InGeRuO6 in P-31c was studied in r²SCAN, where its calculated band gap equals 1.15 eV.
Within r2SCAN+rVV10, ZnGa2As2 in R-3m is found to have a magnetic moment of 0.00 μB/atom.
LaCoO3 in C2/c was studied in r2SCAN+U, where its density equals 6.88 g/cm³. As measured, LaCoO3 (perovskite, R-3c) has a density of 7.3 g/cm³ (from unit-cell volume).
Na3AcBi2Se4S2 in C2/m was studied in r²SCAN, where its magnetic moment equals 0.00 μB/atom.
hexagonal NiMn2Ge2 in P-6m2, no. 187 was studied in r²SCAN, where its density equals 7.06 g/cm³, its energy above competing phases equals 26 meV/atom, its cohesive energy equals 4.01 eV/atom and its states at Fermi level equals 0.15 per eV per atom.
Within r²SCAN, trigonal Mn3YO5 in P3m1, no. 156 is found to have a volume of 12.8 Å³/atom.
Within r2SCAN+rVV10, trigonal InSiS in P-3m1, no. 164 is found to have a formation energy of -0.45 eV/atom.
orthorhombic SnAgCoGe2 in Pmmn, no. 59 was studied in r²SCAN, where its magnetic moment equals 0.00 μB/atom.
Within HSE, monoclinic Mg4BN6C2F in P2_1/m, no. 11 is found to have a calculated band gap of 3.89 eV.
PbMg2O4 in Imma was studied in HSE, where its calculated least direct gap equals 2.54 eV.
monoclinic Ti6LaO12 in C2/m, no. 12 was studied in HSE, where its formation energy equals -3.19 eV/atom.
monoclinic Fe2NiSiO6 in C2/m, no. 12 was studied in HSE, where its magnetic moment equals 0.00 μB/atom.
MgNb in R-3m was studied in r²SCAN (remark: the magnetic order is undecided), where its magnetic moment equals 0.11 μB/atom.
Within r²SCAN, tetragonal Be3Pd2Fe in P4/mmm, no. 123 is found to have a density of 7.68 g/cm³, an energy above competing phases of 68 meV/atom, a cohesive energy of 4.42 eV/atom and a states at Fermi level of 0.32 per eV per atom.
tetragonal GaMn2ThSi in I4mm, no. 107 was studied in r²SCAN, where its largest atomic moment equals 3.56 μB, its magnetisation equals 0.00 T, its size of the spin polarisation at Fermi level equals 0.00 % and its lead of parallel spins over the best other order equals -86 meV per magnetic atom.
monoclinic MoFe2O4 in C2/m, no. 12 (start: HSE06) was studied in spin-polarised G0W0@HSE06 (with PBEsol+U's spin-orbit coupling added), where its band gap by G0W0 from HSE06 with spin-orbit coupling equals 1.69 eV, its splitting of the conduction edge between the spins by G0W0 from HSE06 with spin-orbit coupling equals 1.09 eV and its margin from the conduction edge up to the lowest empty d level by G0W0 from HSE06 with spin-orbit coupling equals 0.00 eV.